First-principles data

compound	space group	functional	remark	elastic-constant Debye temperature T<sub>D</sub> [K]
VHfSiGe	Pmm2	MACE-MPA-0 (machine-learned potential)	doubtful: it relaxed to a cell whose proportions differ from the given one's by over 8%	301.1